Task: estimate the DFT-r2SCAN result for a neutral Na self-interstitial in Na$_{2}$LiIrCl$_{6}$ [R3] (40 atoms per supercell).
Answer: net spin moment of the cell 1 μB and largest spin moment on one atom 0.229 μB

Task: estimate the DFT-HSE06 result for a neutral vacancy on the N sublattice (site 1 of 2) in Al$_{2}$NP [P3m1] (32 atoms per supercell) (remark: doubtful).
Answer: net spin moment of the cell 0.500 μB and largest spin moment on one atom 0.038 μB

Task: estimate the PBEsol+SOC result for Ti on the Si site in CuSiO$_{3}$ [Pmma] (x_Ti = 25%) (remark: not the ground state).
Answer: net spin moment of the cell 3.994 μB, largest spin moment on one atom 0.621 μB and largest orbital moment on one atom, in size 0.066 μB

Q: What does DFT (LDA) give for Sn substituting for Al in monoclinic AlNbO4 [C2/m] (1 in 6)?
A: The net spin moment of the cell is 1 μB and the largest spin moment on one atom is 0.560 μB.

Task: estimate the r²SCAN+D3(BJ)-ATM result for O substituting for F (6-fold site) in K2ZnF4 [I4/mmm] (1 in 20).
Answer: net spin moment of the cell 1 μB and largest spin moment on one atom 0.826 μB

Q: What does DFT (LDA) give for Pb on the Nb site in wolframite InNbO$_{4}$ (1-in-4 replacement)?
A: The net spin moment of the cell is 0.998 μB and the largest spin moment on one atom is 0.103 μB.

Q: What does DFT-PBEsol give for Pb on the Sc site in CsScS$_{2}$ [R$\bar{3}$m] (1-in-7 replacement) (remark: doubtful: the moment doesn't fit the electron count, so bands are partly filled on this k-mesh)?
A: The net spin moment of the cell is 0.877 μB and the largest spin moment on one atom is 0.124 μB.

Task: estimate the HSE03 result for Zr on the Ru site in B20 RuGe [P2$_{1}$3] (1-in-16 replacement) (remark: doubtful).
Answer: net spin moment of the cell 2 μB and largest spin moment on one atom 0.421 μB

Q: What does WC give for N on the O site (5-fold site) in 6H-Ba$_{3}$SrTa$_{2}$O$_{9}$ (1-in-18 replacement)?
A: The net spin moment of the cell is 1 μB and the largest spin moment on one atom is 0.662 μB.

Q: What does DFT (LDA) give for P on the Se site in AgAlSnSe$_{4}$ [I$\bar{4}$] (1-in-20 replacement)?
A: The net spin moment of the cell is 1 μB and the largest spin moment on one atom is 0.710 μB.

Task: estimate the DFT-r2SCAN result for a neutral vacancy on the F sublattice (site 3 of 5) in Li$_{3}$VOF$_{5}$ [P1] (30 atoms per supercell).
Answer: net spin moment of the cell 4 μB and largest spin moment on one atom 1.409 μB

Q: What does rev-vdW-DF2 give for In substituting for Ge in orthorhombic MgGeN2 [Pna21] (1 in 8)?
A: The net spin moment of the cell is 0.925 μB and the largest spin moment on one atom is 0.140 μB.

Q: What does BLYP give for Mn substituting for Co (site 1 of 2) in Ca3Co2O6 [R-3c] (1 in 8)?
A: The net spin moment of the cell is 14 μB and the largest spin moment on one atom is 2.673 μB.

Task: estimate the DFT-r2SCAN result for vanadium on the Sr site in tetragonal SrHfO$_{3}$ [I4/mcm] (1-in-8 replacement).
Answer: net spin moment of the cell 3 μB and largest spin moment on one atom 2.457 μB

Q: What does HSE06+D3(BJ) give for a neutral F vacancy (next to 1 V) in Ge2VF8 [C2/m] (33-atom cell)?
A: The net spin moment of the cell is 4 μB and the largest spin moment on one atom is 1.289 μB.

Task: estimate the DFT-r2SCAN result for neutral Li on the Ca site in LiCaCl$_{3}$ [R3c] (40 atoms per supercell).
Answer: net spin moment of the cell 0.949 μB and largest spin moment on one atom 0.098 μB